DFT results

FrAs4O6Cl (P6/mmm) by r2SCAN+rVV10 shifted to the HSE06 gap → long-wavelength refractive index 1.88, optical permittivity ε_opt 3.55, refractive index at 589 nm 1.93, birefringence Δn at long wavelengths 0.120, birefringence at 589 nm 0.134, Abbe number (νd) 29